DFT results

Pt₂S₃Se (P2₁/m); HSE06+D3; volume 19.4 Å³/atom
Y₆SbP₂Se₃ (P1̄); optB88-vdW; density of states within about 0.4 eV of the Fermi level 0.330 states/eV per atom
Ti₄N (Cmmm), fluorine at the nitrogen position, 1 in 6; r²SCAN; substitution energy 0.15 eV
CaPd₁₂Sn₃ (P4/mmm), gold at the palladium position (site 2 of 5), 4.17% Au; HSE; density of states within about 0.4 eV of the Fermi level 0.217 states/eV per atom
NbIr₂Cu (I4/mmm), iron at the copper position, 12.5% Fe; r²SCAN; density of states within about 0.4 eV of the Fermi level 0.556 states/eV per atom; spin polarisation near the Fermi level -3.62 %; net spin moment of the cell 3.437 μB; largest spin moment on one atom 3.097 μB
Ca₃GeN (Pm3̄m), neutral nitrogen vacancy defect, 35-atom cell; DFT-LDA; density of states within about 0.4 eV of the Fermi level 0.633 states/eV per atom
Pt₂ZnGa₂ (P3̄m1), silver at the zinc position, 1 in 6; r²SCAN; substitution energy 1.15 eV
Hf₃SnO₈ (P2), phosphorus at the oxygen position (site 1 of 4), 1 in 16; GGA-PBEsol; net spin moment of the cell 0.989 μB; largest spin moment on one atom 0.180 μB
SrW4O12 (Im-3m), neutral O vacancy, 34-atom cell, from the pure elements; OFR2 (remark: doubtful: it includes the strain energy of another functional's geometry); formation energy 5.58 eV
Sc₃RhGa₃Si₂ (P31m), lanthanum at the scandium position, 1 in 9; MACE-MPA-0 (machine-learned potential); substitution energy 0.59 eV
YScO₃ (R3), lead at the scandium position (site 2 of 2), 1 in 8; GGA-PBEsol; net spin moment of the cell 1 μB; largest spin moment on one atom 0.168 μB
Mg2Pd (I4/mcm), (101) surface, 10.5 Å film; GGA-PBEsol; density of states within about 0.2 eV of the Fermi level 0.438 states/eV per atom
Li6NCl3 (P-3m1), neutral Li vacancy (next to 3 Li and 3 N), 40-atom cell, from the pure elements; GGA-PBEsol; formation energy 1.41 eV
Zr2Pt2GaAl (P-6m2), Hg substituting for Ga, 1 in 6; HSE; density of states within about 0.4 eV of the Fermi level 0.521 states/eV per atom
BaCa₃Al₈ (P3m1), neutral calcium-on-aluminum antisite (site 2 of 4), 36-atom cell; r²SCAN; density of states within about 0.4 eV of the Fermi level 0.459 states/eV per atom
CuAg₃Cd₂Ge₂Te₈ (C2); r²SCAN; volume 31.1 Å³/atom
TaNb₁₁ (Immm), (001) surface, 14.8 Å film; r2SCAN+SOC; work function 3.53 eV
MgHf₄N₅ (I4/m); r²SCAN; lattice constant a 7.112 Å; lattice constant c 4.483 Å
WMoS4 (Pc), sheet, 2 layers; rev-vdW-DF2 (remark: doubtful); mean electron effective mass 0.84 m_e
HfAuAl (F4̄3m), neutral hafnium-on-aluminum antisite, 48-atom cell, from the pure elements; GGA-PBEsol; formation energy 2.95 eV
VPd₃Cu₂ (P4/mmm), (110) surface, 11.6 Å film; r²SCAN; surface energy 1.86 J/m2
CaV4O10 (Pm), Hf substituting for V (site 2 of 4), 1 in 8; GGA-PBEsol (remark: doubtful: the cell isn't fully relaxed); substitution energy -1.98 eV
CsHgBrI₂ (P2₁/m), (110) surface, 10.2 Å film; GGA-PBEsol; theoretical band gap 2.39 eV
Sc₂CoSi₂ (C2/m), bismuth at the silicon position (next to 1 Co, 7 Sc and 1 Si), 8.33% Bi; HSEsol; density of states within about 0.4 eV of the Fermi level 0.434 states/eV per atom